Task: estimate the PBEsol result for CePdSb [P63/mmc].
Answer: transverse speed of sound in a polycrystal 1.935 km/s and elastic Debye temperature 226.2 K

Task: estimate the PET-OMat-S (machine-learned potential) result for Zn2Ge2P2SbAs [P1].
Answer: transverse speed of sound in a polycrystal 2.821 km/s and elastic Debye temperature 326.1 K

Task: estimate the PBEsol result for CdHg4Se2STe2 [Cm].
Answer: transverse speed of sound in a polycrystal 1.379 km/s and elastic Debye temperature 148.6 K

Task: estimate the r²SCAN result for ZrCuGaAl [Pmmm].
Answer: transverse speed of sound in a polycrystal 3.425 km/s and elastic Debye temperature 448.1 K

Q: What does PBEsol give for Sr2Pb4Te5S [C2/m]?
A: The transverse speed of sound in a polycrystal is 1.802 km/s and the elastic Debye temperature is 186.3 K.

Task: estimate the PBEsol result for CuHg2GaTe2S2 [C2].
Answer: transverse speed of sound in a polycrystal 1.709 km/s and elastic Debye temperature 193.6 K

Q: What does PBEsol give for Ba2ZnAsP [Ima2]?
A: The transverse speed of sound in a polycrystal is 2.028 km/s and the elastic Debye temperature is 220.3 K.

Task: estimate the PBEsol result for FrRbKNaOBr2 [Imm2].
Answer: transverse speed of sound in a polycrystal 1.285 km/s and elastic Debye temperature 135.1 K